Crystal & Symmetry & Case & Method & Remark & Result \\
\hline
zincblende InP & - & Mg_In–P_In, lowest-energy configuration for each charge state & r2SCAN & - & lowest principal value of the elastic dipole (positive if it expands the crystal) (charge 0) -9.0 eV; middle principal value of the elastic dipole (positive if it expands the crystal) (charge 0) -7.9 eV; highest principal value of the elastic dipole (positive if it expands the crystal) (charge 0) -1.0 eV \\
diamond cubic Si & Fd-3m, #227 & Se_Si–F_i, lowest-energy configuration for each charge state & DD-r²SCAN & - & lowest principal value of the elastic dipole (positive if it expands the crystal) (charge 0) 2.9 eV; middle principal value of the elastic dipole (positive if it expands the crystal) (charge 0) 5.2 eV; highest principal value of the elastic dipole (positive if it expands the crystal) (charge 0) 19.5 eV \\
beta-Ga2O3 & C2/m & Ca on Ga's site next to Li on Ga's site, in its lowest form at each charge & r2SCAN & the supercell may bias an open shell's anisotropy; not checked against measurements & lowest principal value of the elastic dipole (positive if it expands the crystal) (charge 0) 6.7 eV; middle principal value of the elastic dipole (positive if it expands the crystal) (charge 0) 16.6 eV; highest principal value of the elastic dipole (positive if it expands the crystal) (charge 0) 19.6 eV \\
wurtzite ZnO & P63mc & Cu on Zn's site next to Sn on Zn's site, in its lowest form at each charge & r2SCAN & not checked against measurements & lowest principal value of the elastic dipole (positive if it expands the crystal) (charge +2, Fermi level at the valence band top) 9.9 eV; middle principal value of the elastic dipole (positive if it expands the crystal) (charge +2, Fermi level at the valence band top) 12.3 eV; highest principal value of the elastic dipole (positive if it expands the crystal) (charge +2, Fermi level at the valence band top) 13.4 eV \\
4H-SiC & - & N_C–N_i, lowest-energy configuration for each charge state & HSE06 & not checked against measurements & lowest principal value of the elastic dipole (positive if it expands the crystal) (charge 0) 3.5 eV; middle principal value of the elastic dipole (positive if it expands the crystal) (charge 0) 5.7 eV; highest principal value of the elastic dipole (positive if it expands the crystal) (charge 0) 29.8 eV \\
cubic AlAs & - & In_i center, lowest-energy structure on the migration pathway & HSE06 & a rival form or path lies close; not checked against measurements & lowest principal value of the elastic dipole (positive if it expands the crystal) (charge +3, Fermi level at the valence band top) 11.0 eV; middle principal value of the elastic dipole (positive if it expands the crystal) (charge +3, Fermi level at the valence band top) 12.5 eV; highest principal value of the elastic dipole (positive if it expands the crystal) (charge +3, Fermi level at the valence band top) 12.6 eV \\
corundum (Al2O3) & - & Mn_i center, lowest-energy structure on the migration pathway & r2SCAN & a rival form or path lies close; the supercell may bias an open shell's anisotropy; not checked against measurements & lowest principal value of the elastic dipole (positive if it expands the crystal) (charge +1, Fermi level at the valence band top) 11.6 eV; middle principal value of the elastic dipole (positive if it expands the crystal) (charge +1, Fermi level at the valence band top) 11.6 eV; highest principal value of the elastic dipole (positive if it expands the crystal) (charge +1, Fermi level at the valence band top) 24.9 eV \\
CaF2 & Fm-3m & interstitial Be, in the lowest form on its migration path & HSE06 & a rival form or path lies close; not checked against measurements & lowest principal value of the elastic dipole (positive if it expands the crystal) (charge +2, Fermi level at the valence band top) 9.7 eV; middle principal value of the elastic dipole (positive if it expands the crystal) (charge +2, Fermi level at the valence band top) 13.6 eV; highest principal value of the elastic dipole (positive if it expands the crystal) (charge +2, Fermi level at the valence band top) 13.6 eV \\
α-Ta & - & Ge_Ta–V_Ta, lowest-energy structure on the migration pathway & RPBE & the same calculation in PBEsol missed its lab check & lowest principal value of the elastic dipole (positive if it expands the crystal) -13.7 eV; middle principal value of the elastic dipole (positive if it expands the crystal) -13.7 eV; highest principal value of the elastic dipole (positive if it expands the crystal) -13.3 eV \\
monoclinic HfO2 & P21/c & In on Hf's site next to Ti on Hf's site, in its lowest form at each charge & DD-r²SCAN & the pair may not be bound; the supercell may bias an open shell's anisotropy; not checked against measurements & lowest principal value of the elastic dipole (positive if it expands the crystal) (charge -2, Fermi level at the valence band top) -1.2 eV; middle principal value of the elastic dipole (positive if it expands the crystal) (charge -2, Fermi level at the valence band top) 2.8 eV; highest principal value of the elastic dipole (positive if it expands the crystal) (charge -2, Fermi level at the valence band top) 9.4 eV \\
cubic GaSb & - & Ga_Sb–H_i, lowest-energy configuration for each charge state & r2SCAN & not checked against measurements & lowest principal value of the elastic dipole (positive if it expands the crystal) (charge -1, Fermi level at the valence band top) -0.2 eV; middle principal value of the elastic dipole (positive if it expands the crystal) (charge -1, Fermi level at the valence band top) -0.2 eV; highest principal value of the elastic dipole (positive if it expands the crystal) (charge -1, Fermi level at the valence band top) 1.6 eV \\
C & Fd-3m & Sn on C's site next to a vacancy of C, in its lowest form at each charge & HSE06 & - & lowest principal value of the elastic dipole (positive if it expands the crystal) (charge -1, Fermi level at the valence band top) 2.0 eV; middle principal value of the elastic dipole (positive if it expands the crystal) (charge -1, Fermi level at the valence band top) 42.8 eV; highest principal value of the elastic dipole (positive if it expands the crystal) (charge -1, Fermi level at the valence band top) 49.6 eV \\